First-principles data

r2SCAN predicts that KCa2CuO2Cl3 [No. 51] has a largest local moment of 0.51 μB, a magnetization of 0.00 T and an energetic preference for ferromagnetism over the lowest-lying alternative ordering of -95 meV per magnetic atom. HSE06 predicts that lithium vanadium oxide (Li3V5O8) [No. 1] has an E_g (HSE06) of 0.86 eV. r2SCAN+rVV10 gives Tl2HgSiS4 [I-42m] a V/N of 24.2 Å3/atom. r2SCANh gives LiBeAlF6 [P312] a calculated energy gap of 10.57 eV. r2SCAN+rVV10 predicts that BaCu2SiSe4 [No. 23] has a magnetic moment per atom of 0.00 μ_B/atom. HSE06 predicts that KLuP2S6 [No. 2] has a calculated energy gap of 3.49 eV. PBE gives Rh2IrSi2 [P-3m1] (no spin) a V/N of 14.2 Å3/atom. HSE06 predicts that RbCu(SO4)2 [No. 150] has an E_g (HSE06) of 1.54 eV. r2SCAN gives intermetallic Th3Ir2AgGa3 [No. 189] a V/N of 21.2 Å3/atom. r2SCAN gives ytterbium actinium beryllium silicide (YbAcBe2Si2) [No. 194] a theoretical density of 6.61 g/cm³, a decomposition energy ΔE_d (compound minus competing phases) of -1 meV atom⁻¹, a cohesive energy E_c of 4.25 eV per atom and a DOS at E_F of 0.87 per eV per atom. r2SCAN+U gives yttrium iron oxide (YFe2O4) [No. 10] an enthalpy of formation of -2.42 eV per atom. r2SCAN predicts that manganese iron silicide (Mn2FeSi) [No. 216] (spin-restricted) has a theoretical density of 7.74 g/cm³, a cohesive energy E_c of 3.82 eV per atom and a DOS at E_F of 1.34 per eV per atom.